Simulation summary

AlGa₂P₂Sb (No. 8)
functional: r2SCAN meta-GGA
ΔE_f: -0.4 eV atom⁻¹

Ca₂BaS₃ (No. 71)
functional: r2SCAN meta-GGA
ΔE_f: -2.3 eV atom⁻¹

AlTiH₆ (No. 148)
functional: BEEF-vdW
remark: doubtful: it relaxed to a cell whose proportions differ from the given one's by over 8%
ΔE_f: 0.1 eV atom⁻¹

Sc6S2Se2Te5 (C2/m)
functional: r²SCAN+D3(BJ)
ΔE_f: -1.7 eV atom⁻¹

GaZn₂Pt (No. 123)
functional: PET-MAD-S 1.6 (machine-learned potential)
ΔE_f: -0.3 eV atom⁻¹

ZnCuTiMg (No. 216)
functional: SCAN
remark: doubtful: it includes the strain energy of another functional's geometry
ΔE_f: -0.2 eV atom⁻¹

Pt₃YGe (No. 99)
functional: rev-vdW-DF2
ΔE_f: -0.9 eV atom⁻¹

LiCu3 (Pmm2)
functional: revTPSS
remark: doubtful: it includes the strain energy of another functional's geometry
ΔE_f: 0.0 eV atom⁻¹